Relaxed structures from a DFT study of these cases:
- a 2-atom Mg cluster on Ru(0001), with a full layer of H in fcc hollows
- a single Mg adatom on Ru(0001), with a full layer of H in fcc hollows
- a 3-atom Mg cluster on Ru(0001), with a full layer of H in fcc hollows
- a 4-atom Mg cluster on Ru(0001), with a full layer of H in fcc hollows
- a 5-atom Mg cluster on Ru(0001), with a full layer of H in fcc hollows
- a 6-atom Mg cluster on Ru(0001), with a full layer of H in fcc hollows

They can include metastable forms and reference structures, such as a clean host or a free molecule. Learned potentials proposed many of the starting structures, and made any amorphous part.

A slab (H16Mg4Ru64, net moment 1.4 μB), relaxed in PBEsol with the first 32 atoms held:
84
Lattice="10.788 0 0 -5.394 9.3427 0 0 0 25.9" pbc="T T F"
Ru -0.002 1.559 2
Ru 2.695 1.559 2
Ru 5.392 1.559 2
Ru 8.089 1.559 2
Ru -1.35 3.894 2
Ru 1.347 3.894 2
Ru 4.044 3.894 2
Ru 6.741 3.894 2
Ru -2.699 6.23 2
Ru -0.002 6.23 2
Ru 2.695 6.23 2
Ru 5.392 6.23 2
Ru -4.047 8.566 2
Ru -1.35 8.566 2
Ru 1.347 8.566 2
Ru 4.044 8.566 2
Ru 1.347 0.78 4.126
Ru 4.044 0.78 4.126
Ru 6.741 0.78 4.126
Ru 9.438 0.78 4.126
Ru -0.002 3.116 4.126
Ru 2.695 3.116 4.126
Ru 5.392 3.116 4.126
Ru 8.089 3.116 4.126
Ru -1.35 5.452 4.126
Ru 1.347 5.452 4.126
Ru 4.044 5.452 4.126
Ru 6.741 5.452 4.126
Ru -2.699 7.787 4.126
Ru -0.002 7.787 4.126
Ru 2.695 7.787 4.126
Ru 5.392 7.787 4.126
Ru -0.002 1.559 6.218
Ru 2.695 1.566 6.221
Ru 5.393 1.559 6.218
Ru 8.089 1.559 6.22
Ru -1.35 3.894 6.218
Ru 1.353 3.898 6.232
Ru 4.037 3.898 6.232
Ru 6.741 3.894 6.219
Ru -2.699 6.23 6.213
Ru 0.005 6.226 6.221
Ru 2.695 6.223 6.233
Ru 5.386 6.226 6.221
Ru -4.048 8.566 6.213
Ru -1.35 8.566 6.213
Ru 1.347 8.566 6.219
Ru 4.043 8.566 6.219
Ru 1.344 0.748 8.309
Ru 4.047 0.748 8.309
Ru 6.749 0.785 8.324
Ru 9.43 0.785 8.324
Ru -0.034 3.097 8.348
Ru 5.425 3.097 8.348
Ru 8.089 3.107 8.324
Ru -1.38 5.465 8.309
Ru 6.77 5.465 8.309
Ru -2.699 7.787 8.316
Ru -0.028 7.806 8.309
Ru 2.695 7.825 8.349
Ru 5.419 7.806 8.309
Ru 2.695 3.096 8.387
Ru 1.33 5.462 8.387
Ru 4.061 5.462 8.387
H 1.324 2.252 9.345
H 4.067 2.252 9.345
H -0.087 4.695 9.345
H 5.478 4.695 9.345
H 1.285 7.071 9.345
H 4.106 7.071 9.345
H -1.335 2.346 9.395
H 6.725 2.346 9.395
H -2.699 4.686 9.362
H 2.695 4.673 9.415
H -4.04 7.013 9.36
H -1.358 7.013 9.36
H -5.384 9.338 9.362
H -2.699 9.336 9.36
H -0.014 9.338 9.362
H 2.695 9.326 9.396
Mg 1.071 3.735 10.721
Mg 4.32 3.735 10.721
Mg 2.695 6.548 10.721
Mg 2.695 4.672 12.933

A slab (H16Mg5Ru64), relaxed in r2SCAN+rVV10 with the first 32 atoms held:
85
Lattice="10.788 0 0 -5.394 9.3427 0 0 0 25.9" pbc="T T F"
Ru -0.002 1.559 2
Ru 2.695 1.559 2
Ru 5.392 1.559 2
Ru 8.089 1.559 2
Ru -1.35 3.894 2
Ru 1.347 3.894 2
Ru 4.044 3.894 2
Ru 6.741 3.894 2
Ru -2.699 6.23 2
Ru -0.002 6.23 2
Ru 2.695 6.23 2
Ru 5.392 6.23 2
Ru -4.047 8.566 2
Ru -1.35 8.566 2
Ru 1.347 8.566 2
Ru 4.044 8.566 2
Ru 1.347 0.78 4.126
Ru 4.044 0.78 4.126
Ru 6.741 0.78 4.126
Ru 9.438 0.78 4.126
Ru -0.002 3.116 4.126
Ru 2.695 3.116 4.126
Ru 5.392 3.116 4.126
Ru 8.089 3.116 4.126
Ru -1.35 5.452 4.126
Ru 1.347 5.452 4.126
Ru 4.044 5.452 4.126
Ru 6.741 5.452 4.126
Ru -2.699 7.787 4.126
Ru -0.002 7.787 4.126
Ru 2.695 7.787 4.126
Ru 5.392 7.787 4.126
Ru 2.693 1.555 6.222
Ru 5.396 1.557 6.226
Ru 8.09 1.562 6.22
Ru -1.347 3.892 6.237
Ru 1.342 3.895 6.222
Ru 4.041 3.893 6.229
Ru 6.745 3.893 6.214
Ru -2.699 6.23 6.22
Ru 0 6.231 6.223
Ru 2.696 6.234 6.227
Ru 5.393 6.234 6.214
Ru -4.048 8.571 6.237
Ru -1.349 8.568 6.223
Ru 1.352 8.569 6.235
Ru 4.046 8.565 6.22
Ru -0.004 1.558 6.257
Ru 4.061 0.788 8.325
Ru 2.716 3.129 8.325
Ru 5.363 3.132 8.318
Ru 4.043 5.419 8.319
Ru 6.715 5.438 8.306
Ru 1.362 5.463 8.325
Ru -0.007 7.785 8.333
Ru 1.369 0.791 8.405
Ru 6.709 0.776 8.376
Ru 9.437 0.78 8.384
Ru 0.019 3.131 8.404
Ru 8.069 3.13 8.363
Ru -1.341 5.483 8.365
Ru -2.667 7.781 8.364
Ru 2.675 7.763 8.376
Ru 5.393 7.763 8.364
H 5.408 0.022 9.405
H 4.043 2.345 9.378
H 6.668 2.348 9.361
H 9.426 2.342 9.364
H 1.399 2.368 9.402
H 0.027 4.737 9.383
H 2.701 4.669 9.378
H 5.392 4.674 9.389
H 8.052 4.721 9.354
H 4.016 6.941 9.362
H -1.38 6.991 9.435
H 1.372 7.013 9.405
H 6.762 6.954 9.354
H -2.63 9.339 9.383
H 2.582 9.28 9.418
H 5.391 9.333 9.364
Mg 7.9 1.651 10.768
Mg -1.387 4.189 10.76
Mg -3.81 8.387 10.761
Mg 4.029 8.357 10.768
Mg 0.105 1.621 10.871

A slab (H16Mg5Ru64), relaxed in r2SCAN+rVV10 with the first 32 atoms held:
85
Lattice="10.788 0 0 -5.394 9.3427 0 0 0 25.9" pbc="T T F"
Ru -0.002 1.559 2
Ru 2.695 1.559 2
Ru 5.392 1.559 2
Ru 8.089 1.559 2
Ru -1.35 3.894 2
Ru 1.347 3.894 2
Ru 4.044 3.894 2
Ru 6.741 3.894 2
Ru -2.699 6.23 2
Ru -0.002 6.23 2
Ru 2.695 6.23 2
Ru 5.392 6.23 2
Ru -4.047 8.566 2
Ru -1.35 8.566 2
Ru 1.347 8.566 2
Ru 4.044 8.566 2
Ru 1.347 0.78 4.126
Ru 4.044 0.78 4.126
Ru 6.741 0.78 4.126
Ru 9.438 0.78 4.126
Ru -0.002 3.116 4.126
Ru 2.695 3.116 4.126
Ru 5.392 3.116 4.126
Ru 8.089 3.116 4.126
Ru -1.35 5.452 4.126
Ru 1.347 5.452 4.126
Ru 4.044 5.452 4.126
Ru 6.741 5.452 4.126
Ru -2.699 7.787 4.126
Ru -0.002 7.787 4.126
Ru 2.695 7.787 4.126
Ru 5.392 7.787 4.126
Ru 2.695 1.561 6.218
Ru 5.388 1.557 6.226
Ru 8.092 1.555 6.222
Ru -1.346 3.894 6.222
Ru 1.342 3.892 6.236
Ru 4.039 3.893 6.213
Ru 6.743 3.893 6.229
Ru -2.7 6.235 6.226
Ru -0.004 6.231 6.222
Ru 2.695 6.23 6.219
Ru 5.391 6.234 6.213
Ru -4.05 8.565 6.218
Ru -1.357 8.569 6.235
Ru 1.345 8.567 6.222
Ru 4.043 8.571 6.236
Ru 0 1.558 6.257
Ru 6.723 0.788 8.324
Ru 5.42 3.132 8.32
Ru 8.068 3.128 8.324
Ru 4.069 5.437 8.306
Ru 6.741 5.419 8.32
Ru -1.366 5.463 8.324
Ru 0.002 7.785 8.332
Ru 1.346 0.781 8.383
Ru 4.075 0.776 8.378
Ru 9.415 0.791 8.406
Ru -0.023 3.13 8.407
Ru 2.714 3.129 8.36
Ru 1.336 5.483 8.367
Ru -2.68 7.763 8.378
Ru 2.663 7.781 8.367
Ru 5.39 7.764 8.36
H 5.374 0.021 9.405
H 1.356 2.344 9.366
H 4.115 2.348 9.363
H 6.74 2.345 9.377
H 9.384 2.369 9.403
H -0.03 4.737 9.384
H 2.73 4.72 9.353
H 5.394 4.672 9.39
H 8.082 4.67 9.377
H 6.767 6.942 9.363
H -1.376 7.014 9.405
H 1.376 6.992 9.435
H 4.02 6.955 9.353
H -2.592 9.283 9.416
H 2.625 9.337 9.384
H 5.392 9.333 9.366
Mg 2.885 1.65 10.774
Mg 1.384 4.195 10.766
Mg -4.032 8.356 10.774
Mg 3.802 8.385 10.767
Mg -0.11 1.622 10.878

A slab (H16Mg5Ru64, net moment 1.3 μB), relaxed in r2SCAN+rVV10 with the first 32 atoms held:
85
Lattice="10.788 0 0 -5.394 9.3427 0 0 0 25.9" pbc="T T F"
Ru -0.002 1.559 2
Ru 2.695 1.559 2
Ru 5.392 1.559 2
Ru 8.089 1.559 2
Ru -1.35 3.894 2
Ru 1.347 3.894 2
Ru 4.044 3.894 2
Ru 6.741 3.894 2
Ru -2.699 6.23 2
Ru -0.002 6.23 2
Ru 2.695 6.23 2
Ru 5.392 6.23 2
Ru -4.047 8.566 2
Ru -1.35 8.566 2
Ru 1.347 8.566 2
Ru 4.044 8.566 2
Ru 1.347 0.78 4.126
Ru 4.044 0.78 4.126
Ru 6.741 0.78 4.126
Ru 9.438 0.78 4.126
Ru -0.002 3.116 4.126
Ru 2.695 3.116 4.126
Ru 5.392 3.116 4.126
Ru 8.089 3.116 4.126
Ru -1.35 5.452 4.126
Ru 1.347 5.452 4.126
Ru 4.044 5.452 4.126
Ru 6.741 5.452 4.126
Ru -2.699 7.787 4.126
Ru -0.002 7.787 4.126
Ru 2.695 7.787 4.126
Ru 5.392 7.787 4.126
Ru -0.005 1.556 6.231
Ru 2.695 1.558 6.219
Ru 5.397 1.564 6.223
Ru 8.089 1.558 6.213
Ru -1.349 3.894 6.229
Ru 1.348 3.893 6.232
Ru 4.044 3.899 6.227
Ru 6.741 3.898 6.225
Ru -2.707 6.227 6.239
Ru -0.002 6.232 6.22
Ru 2.696 6.233 6.228
Ru 5.393 6.231 6.244
Ru -4.049 8.566 6.216
Ru -1.356 8.566 6.224
Ru 1.35 8.561 6.223
Ru 4.047 8.562 6.24
Ru 4.071 0.797 8.315
Ru 6.712 0.768 8.309
Ru -0.003 3.12 8.337
Ru 2.692 3.091 8.325
Ru 5.371 3.091 8.348
Ru -1.331 5.455 8.325
Ru -0.024 7.795 8.32
Ru 1.357 0.814 8.353
Ru 9.434 0.803 8.379
Ru 8.116 3.107 8.358
Ru 1.311 5.436 8.366
Ru 4.044 5.439 8.388
Ru 6.744 5.45 8.397
Ru -2.671 7.78 8.362
Ru 2.672 7.797 8.375
Ru 5.396 7.783 8.379
H 2.757 0.039 9.344
H 5.395 0.001 9.384
H 0 0.136 9.397
H 8.05 0.06 9.374
H 1.357 2.309 9.404
H 4.065 2.349 9.402
H 6.741 2.291 9.361
H 9.4 2.33 9.43
H 2.659 4.622 9.367
H 5.327 4.612 9.405
H -2.616 4.654 9.366
H 0.034 4.69 9.415
H -3.975 6.992 9.412
H -1.38 7.029 9.406
H 1.272 7.009 9.363
H 4.055 7.001 9.381
Mg 6.942 3.746 10.734
Mg 2.434 6.113 10.739
Mg -3.871 8.705 10.715
Mg 3.922 8.722 10.789
Mg 5.387 6.154 10.965

A slab (H16Mg5Ru64), relaxed in r2SCAN+rVV10 with the first 32 atoms held:
85
Lattice="10.788 0 0 -5.394 9.3427 0 0 0 25.9" pbc="T T F"
Ru -0.002 1.559 2
Ru 2.695 1.559 2
Ru 5.392 1.559 2
Ru 8.089 1.559 2
Ru -1.35 3.894 2
Ru 1.347 3.894 2
Ru 4.044 3.894 2
Ru 6.741 3.894 2
Ru -2.699 6.23 2
Ru -0.002 6.23 2
Ru 2.695 6.23 2
Ru 5.392 6.23 2
Ru -4.047 8.566 2
Ru -1.35 8.566 2
Ru 1.347 8.566 2
Ru 4.044 8.566 2
Ru 1.347 0.78 4.126
Ru 4.044 0.78 4.126
Ru 6.741 0.78 4.126
Ru 9.438 0.78 4.126
Ru -0.002 3.116 4.126
Ru 2.695 3.116 4.126
Ru 5.392 3.116 4.126
Ru 8.089 3.116 4.126
Ru -1.35 5.452 4.126
Ru 1.347 5.452 4.126
Ru 4.044 5.452 4.126
Ru 6.741 5.452 4.126
Ru -2.699 7.787 4.126
Ru -0.002 7.787 4.126
Ru 2.695 7.787 4.126
Ru 5.392 7.787 4.126
Ru -0.009 1.558 6.219
Ru 2.701 1.561 6.226
Ru 5.386 1.561 6.226
Ru 8.097 1.558 6.219
Ru -1.35 3.899 6.224
Ru 1.356 3.894 6.229
Ru 4.044 3.89 6.226
Ru 6.732 3.894 6.229
Ru -2.699 6.233 6.23
Ru -0.001 6.233 6.23
Ru 2.696 6.23 6.234
Ru 5.392 6.23 6.234
Ru -4.046 8.562 6.224
Ru -1.35 8.567 6.221
Ru 1.345 8.562 6.224
Ru 4.044 8.566 6.236
Ru 1.316 0.766 8.339
Ru 6.773 0.766 8.34
Ru 9.438 0.774 8.339
Ru -0.035 3.136 8.322
Ru 8.124 3.136 8.321
Ru -1.35 5.427 8.329
Ru 1.335 5.464 8.331
Ru 6.754 5.463 8.331
Ru 2.708 7.783 8.339
Ru 5.381 7.783 8.34
Ru 4.044 0.776 8.383
Ru 2.694 3.124 8.372
Ru 5.396 3.125 8.373
Ru 4.045 5.465 8.384
Ru -2.716 7.767 8.363
Ru 0.017 7.767 8.363
H 1.295 2.379 9.29
H 6.797 2.378 9.29
H 0.036 0.033 9.412
H 8.052 0.033 9.413
H 4.045 2.278 9.411
H -1.35 2.36 9.387
H -0.004 4.664 9.384
H 2.681 4.697 9.405
H 5.408 4.698 9.407
H 8.092 4.664 9.385
H -4.012 7.015 9.406
H -1.35 6.982 9.389
H 1.313 7.016 9.406
H 4.044 6.989 9.411
H -2.77 9.339 9.381
H 0.072 9.339 9.382
Mg 4.04 3.86 10.793
Mg -1.354 8.5 10.786
Mg 1.846 1.428 10.889
Mg 6.217 1.438 10.885
Mg 4.032 1.515 12.642

A slab (H16Mg5Ru64), relaxed in RPBE with the first 32 atoms held:
85
Lattice="10.788 0 0 -5.394 9.3427 0 0 0 25.9" pbc="T T F"
Ru -0.002 1.559 2
Ru 2.695 1.559 2
Ru 5.392 1.559 2
Ru 8.089 1.559 2
Ru -1.35 3.894 2
Ru 1.347 3.894 2
Ru 4.044 3.894 2
Ru 6.741 3.894 2
Ru -2.699 6.23 2
Ru -0.002 6.23 2
Ru 2.695 6.23 2
Ru 5.392 6.23 2
Ru -4.047 8.566 2
Ru -1.35 8.566 2
Ru 1.347 8.566 2
Ru 4.044 8.566 2
Ru 1.347 0.78 4.126
Ru 4.044 0.78 4.126
Ru 6.741 0.78 4.126
Ru 9.438 0.78 4.126
Ru -0.002 3.116 4.126
Ru 2.695 3.116 4.126
Ru 5.392 3.116 4.126
Ru 8.089 3.116 4.126
Ru -1.35 5.452 4.126
Ru 1.347 5.452 4.126
Ru 4.044 5.452 4.126
Ru 6.741 5.452 4.126
Ru -2.699 7.787 4.126
Ru -0.002 7.787 4.126
Ru 2.695 7.787 4.126
Ru 5.392 7.787 4.126
Ru 0.001 1.557 6.312
Ru 2.694 1.562 6.267
Ru 5.388 1.556 6.271
Ru 8.093 1.555 6.266
Ru -1.345 3.894 6.266
Ru 1.343 3.891 6.288
Ru 4.038 3.893 6.26
Ru 6.742 3.894 6.276
Ru -2.698 6.236 6.272
Ru -0.001 6.229 6.271
Ru 2.694 6.231 6.269
Ru 5.391 6.236 6.261
Ru -4.051 8.565 6.267
Ru -1.357 8.569 6.286
Ru 1.348 8.566 6.271
Ru 4.045 8.571 6.288
Ru 6.729 0.785 8.411
Ru 5.414 3.127 8.407
Ru 8.075 3.124 8.41
Ru 4.063 5.44 8.393
Ru 6.742 5.427 8.407
Ru -1.361 5.459 8.411
Ru 0.004 7.784 8.418
Ru 1.35 0.778 8.479
Ru 4.069 0.778 8.481
Ru 9.415 0.791 8.511
Ru -0.023 3.13 8.511
Ru 2.714 3.127 8.462
Ru 1.337 5.477 8.477
Ru -2.684 7.767 8.482
Ru 2.668 7.783 8.477
Ru 5.393 7.765 8.462
H 5.378 0.022 9.509
H 8.009 0.005 9.518
H 1.357 2.338 9.499
H 6.739 2.347 9.474
H 4.128 2.353 9.499
H 9.37 2.376 9.533
H -0.044 4.741 9.518
H 2.746 4.716 9.487
H 5.397 4.67 9.482
H 8.08 4.67 9.474
H 4.032 6.943 9.487
H 6.769 6.928 9.499
H -1.375 7.011 9.509
H 5.397 9.335 9.499
H 1.374 6.993 9.554
H -2.569 9.269 9.551
Mg 1.384 4.203 10.948
Mg 3.795 8.381 10.948
Mg 2.903 1.638 10.962
Mg -4.012 8.346 10.962
Mg -0.13 1.633 11.073

A slab (H16Mg5Ru64), relaxed in PBEsol with the first 32 atoms held:
85
Lattice="10.788 0 0 -5.394 9.3427 0 0 0 25.9" pbc="T T F"
Ru -0.002 1.559 2
Ru 2.695 1.559 2
Ru 5.392 1.559 2
Ru 8.089 1.559 2
Ru -1.35 3.894 2
Ru 1.347 3.894 2
Ru 4.044 3.894 2
Ru 6.741 3.894 2
Ru -2.699 6.23 2
Ru -0.002 6.23 2
Ru 2.695 6.23 2
Ru 5.392 6.23 2
Ru -4.047 8.566 2
Ru -1.35 8.566 2
Ru 1.347 8.566 2
Ru 4.044 8.566 2
Ru 1.347 0.78 4.126
Ru 4.044 0.78 4.126
Ru 6.741 0.78 4.126
Ru 9.438 0.78 4.126
Ru -0.002 3.116 4.126
Ru 2.695 3.116 4.126
Ru 5.392 3.116 4.126
Ru 8.089 3.116 4.126
Ru -1.35 5.452 4.126
Ru 1.347 5.452 4.126
Ru 4.044 5.452 4.126
Ru 6.741 5.452 4.126
Ru -2.699 7.787 4.126
Ru -0.002 7.787 4.126
Ru 2.695 7.787 4.126
Ru 5.392 7.787 4.126
Ru 0 1.558 6.249
Ru 2.695 1.561 6.212
Ru 5.388 1.557 6.218
Ru 8.092 1.555 6.215
Ru -1.345 3.894 6.215
Ru 1.342 3.892 6.229
Ru 4.04 3.893 6.206
Ru 6.743 3.893 6.219
Ru -2.699 6.234 6.218
Ru -0.003 6.231 6.216
Ru 2.695 6.231 6.214
Ru 5.391 6.234 6.207
Ru -4.05 8.565 6.212
Ru -1.356 8.569 6.228
Ru 1.346 8.567 6.216
Ru 4.044 8.571 6.229
Ru 6.723 0.787 8.311
Ru 2.715 3.129 8.346
Ru 5.421 3.132 8.304
Ru 8.068 3.128 8.309
Ru 4.07 5.437 8.293
Ru 6.741 5.419 8.304
Ru -1.365 5.463 8.311
Ru 0.002 7.785 8.32
Ru 5.391 7.763 8.346
Ru 1.347 0.78 8.366
Ru 4.075 0.777 8.362
Ru 9.415 0.792 8.391
Ru -0.023 3.13 8.391
Ru 1.336 5.481 8.355
Ru -2.68 7.762 8.362
Ru 2.664 7.781 8.355
H 1.356 2.342 9.347
H 4.12 2.351 9.345
H 2.736 4.72 9.338
H 6.767 6.936 9.346
H 4.023 6.95 9.338
H 5.393 9.334 9.347
H 5.375 0.021 9.389
H 8.017 -0.001 9.369
H 6.74 2.345 9.36
H 9.379 2.372 9.385
H -0.036 4.736 9.369
H 5.396 4.671 9.372
H 8.082 4.67 9.36
H -1.375 7.014 9.389
H 1.374 6.993 9.421
H -2.59 9.282 9.395
Mg 2.886 1.648 10.759
Mg 1.385 4.19 10.753
Mg -4.03 8.357 10.759
Mg 3.807 8.387 10.753
Mg -0.11 1.622 10.862

A slab (H16Mg5Ru64), relaxed in RPBE with the first 32 atoms held:
85
Lattice="10.788 0 0 -5.394 9.3427 0 0 0 25.9" pbc="T T F"
Ru -0.002 1.559 2
Ru 2.695 1.559 2
Ru 5.392 1.559 2
Ru 8.089 1.559 2
Ru -1.35 3.894 2
Ru 1.347 3.894 2
Ru 4.044 3.894 2
Ru 6.741 3.894 2
Ru -2.699 6.23 2
Ru -0.002 6.23 2
Ru 2.695 6.23 2
Ru 5.392 6.23 2
Ru -4.047 8.566 2
Ru -1.35 8.566 2
Ru 1.347 8.566 2
Ru 4.044 8.566 2
Ru 1.347 0.78 4.126
Ru 4.044 0.78 4.126
Ru 6.741 0.78 4.126
Ru 9.438 0.78 4.126
Ru -0.002 3.116 4.126
Ru 2.695 3.116 4.126
Ru 5.392 3.116 4.126
Ru 8.089 3.116 4.126
Ru -1.35 5.452 4.126
Ru 1.347 5.452 4.126
Ru 4.044 5.452 4.126
Ru 6.741 5.452 4.126
Ru -2.699 7.787 4.126
Ru -0.002 7.787 4.126
Ru 2.695 7.787 4.126
Ru 5.392 7.787 4.126
Ru -0.006 1.557 6.266
Ru 2.7 1.561 6.276
Ru 5.388 1.561 6.276
Ru 8.094 1.557 6.266
Ru -1.35 3.898 6.273
Ru 1.356 3.893 6.276
Ru 4.044 3.89 6.275
Ru 6.731 3.893 6.276
Ru -2.7 6.234 6.277
Ru -0.001 6.234 6.277
Ru 2.697 6.229 6.282
Ru 5.391 6.229 6.282
Ru -4.044 8.564 6.275
Ru -1.35 8.566 6.266
Ru 1.343 8.564 6.276
Ru 4.044 8.566 6.283
Ru 1.319 0.771 8.446
Ru 6.768 0.771 8.446
Ru 9.438 0.774 8.43
Ru -0.029 3.132 8.412
Ru 8.117 3.132 8.411
Ru -1.35 5.432 8.418
Ru 1.337 5.461 8.419
Ru 6.75 5.461 8.419
Ru 2.708 7.784 8.431
Ru 5.38 7.783 8.431
Ru 4.044 0.775 8.476
Ru 2.691 3.125 8.468
Ru 5.397 3.125 8.469
Ru 4.044 5.464 8.49
Ru -2.711 7.769 8.463
Ru 0.011 7.769 8.462
H 1.287 2.395 9.433
H 6.803 2.394 9.434
H 0.028 0.03 9.525
H 8.061 0.03 9.525
H 4.043 2.266 9.533
H -1.349 2.36 9.49
H -0.006 4.664 9.488
H 2.67 4.705 9.529
H 5.417 4.705 9.531
H 8.094 4.663 9.488
H -4.016 7.012 9.512
H -1.35 6.968 9.517
H 1.315 7.013 9.511
H 4.044 6.991 9.526
H -2.777 9.334 9.508
H 0.076 9.332 9.508
Mg 4.038 3.856 10.959
Mg -1.354 8.499 10.962
Mg 1.832 1.414 11.067
Mg 6.227 1.422 11.062
Mg 4.031 1.527 12.855

A slab (H16Mg5Ru64), relaxed in PBEsol with the first 32 atoms held:
85
Lattice="10.788 0 0 -5.394 9.3427 0 0 0 25.9" pbc="T T F"
Ru -0.002 1.559 2
Ru 2.695 1.559 2
Ru 5.392 1.559 2
Ru 8.089 1.559 2
Ru -1.35 3.894 2
Ru 1.347 3.894 2
Ru 4.044 3.894 2
Ru 6.741 3.894 2
Ru -2.699 6.23 2
Ru -0.002 6.23 2
Ru 2.695 6.23 2
Ru 5.392 6.23 2
Ru -4.047 8.566 2
Ru -1.35 8.566 2
Ru 1.347 8.566 2
Ru 4.044 8.566 2
Ru 1.347 0.78 4.126
Ru 4.044 0.78 4.126
Ru 6.741 0.78 4.126
Ru 9.438 0.78 4.126
Ru -0.002 3.116 4.126
Ru 2.695 3.116 4.126
Ru 5.392 3.116 4.126
Ru 8.089 3.116 4.126
Ru -1.35 5.452 4.126
Ru 1.347 5.452 4.126
Ru 4.044 5.452 4.126
Ru 6.741 5.452 4.126
Ru -2.699 7.787 4.126
Ru -0.002 7.787 4.126
Ru 2.695 7.787 4.126
Ru 5.392 7.787 4.126
Ru -0.008 1.558 6.211
Ru 2.701 1.562 6.222
Ru 5.387 1.562 6.222
Ru 8.096 1.558 6.211
Ru -1.35 3.898 6.213
Ru 1.356 3.894 6.221
Ru 4.044 3.889 6.221
Ru 6.732 3.894 6.222
Ru -2.699 6.233 6.221
Ru -0.001 6.233 6.22
Ru 2.695 6.23 6.226
Ru 5.392 6.23 6.226
Ru -4.045 8.562 6.218
Ru -1.35 8.566 6.215
Ru 1.345 8.562 6.218
Ru 4.044 8.566 6.228
Ru 1.317 0.769 8.327
Ru 6.771 0.768 8.327
Ru 9.438 0.774 8.327
Ru -0.036 3.135 8.307
Ru 8.124 3.135 8.307
Ru -1.35 5.428 8.313
Ru 1.335 5.464 8.318
Ru 6.753 5.464 8.319
Ru -2.715 7.767 8.35
Ru 0.014 7.767 8.35
Ru 2.707 7.784 8.329
Ru 5.38 7.783 8.329
Ru 4.044 0.776 8.368
Ru 2.693 3.126 8.36
Ru 5.395 3.126 8.361
Ru 4.044 5.465 8.368
H 1.286 2.392 9.275
H 6.804 2.391 9.276
H 0.022 0.023 9.393
H 8.066 0.023 9.393
H 4.043 2.268 9.399
H -1.35 2.355 9.37
H -2.694 4.666 9.367
H -0.006 4.666 9.367
H 2.662 4.708 9.386
H 5.424 4.708 9.387
H -4.023 7.012 9.389
H -1.35 6.963 9.37
H 1.323 7.012 9.389
H 4.044 6.995 9.395
H -2.775 9.335 9.359
H 0.075 9.332 9.359
Mg 4.038 3.86 10.782
Mg -1.354 8.513 10.774
Mg 1.861 1.433 10.877
Mg 6.198 1.441 10.871
Mg 4.032 1.53 12.637

A slab (H16Mg6Ru64), relaxed in r2SCAN+rVV10 with the first 32 atoms held:
86
Lattice="10.788 0 0 -5.394 9.3427 0 0 0 25.9" pbc="T T F"
Ru -0.002 1.559 2
Ru 2.695 1.559 2
Ru 5.392 1.559 2
Ru 8.089 1.559 2
Ru -1.35 3.894 2
Ru 1.347 3.894 2
Ru 4.044 3.894 2
Ru 6.741 3.894 2
Ru -2.699 6.23 2
Ru -0.002 6.23 2
Ru 2.695 6.23 2
Ru 5.392 6.23 2
Ru -4.047 8.566 2
Ru -1.35 8.566 2
Ru 1.347 8.566 2
Ru 4.044 8.566 2
Ru 1.347 0.78 4.126
Ru 4.044 0.78 4.126
Ru 6.741 0.78 4.126
Ru 9.438 0.78 4.126
Ru -0.002 3.116 4.126
Ru 2.695 3.116 4.126
Ru 5.392 3.116 4.126
Ru 8.089 3.116 4.126
Ru -1.35 5.452 4.126
Ru 1.347 5.452 4.126
Ru 4.044 5.452 4.126
Ru 6.741 5.452 4.126
Ru -2.699 7.787 4.126
Ru -0.002 7.787 4.126
Ru 2.695 7.787 4.126
Ru 5.392 7.787 4.126
Ru -0.002 1.56 6.215
Ru 2.701 1.562 6.235
Ru 5.392 1.557 6.231
Ru 8.084 1.562 6.235
Ru -1.354 3.89 6.221
Ru 1.351 3.891 6.221
Ru 4.042 3.895 6.23
Ru 6.742 3.895 6.231
Ru -2.704 6.229 6.221
Ru -0.002 6.23 6.233
Ru 2.701 6.229 6.221
Ru 5.392 6.224 6.235
Ru -4.046 8.565 6.216
Ru -1.352 8.571 6.221
Ru 1.348 8.571 6.221
Ru 4.042 8.565 6.215
Ru -0.001 3.141 8.312
Ru -1.325 5.466 8.321
Ru 1.323 5.465 8.322
Ru -2.676 7.774 8.312
Ru -0.001 7.758 8.321
Ru 2.674 7.774 8.312
Ru 1.327 0.768 8.359
Ru 4.045 0.758 8.382
Ru 6.74 0.758 8.382
Ru 9.459 0.768 8.358
Ru 2.677 3.127 8.382
Ru 5.393 3.115 8.411
Ru 8.108 3.127 8.382
Ru 4.025 5.462 8.382
Ru 6.761 5.462 8.382
Ru 5.393 7.811 8.359
H -0.001 0.002 9.441
H -1.301 2.342 9.367
H 1.295 2.34 9.367
H 4.043 2.34 9.382
H 6.737 2.34 9.382
H -2.657 4.697 9.386
H -0.003 4.674 9.384
H 2.653 4.697 9.384
H 5.389 4.672 9.382
H -1.348 7.008 9.384
H 1.346 7.009 9.384
H -4.02 7.052 9.367
H 4.016 7.052 9.367
H -2.722 9.3 9.367
H -0.002 9.296 9.386
H 2.715 9.3 9.366
Mg 2.429 1.406 10.779
Mg 8.354 1.406 10.779
Mg 5.391 6.535 10.778
Mg 5.391 1.366 10.892
Mg 3.872 3.993 10.892
Mg 6.906 3.99 10.893
